## BaMg5Au2(1 0 0) surface (Immm, orthorhombic), 10.8 Å thick film
DFT-LDA results
work function φ: 2.77 eV